We ran PET-OMAD-S (machine-learned potential) on rhombohedral SnCdSb2 (R3m, No. 160) and found that its E_f is 0.04 eV/atom.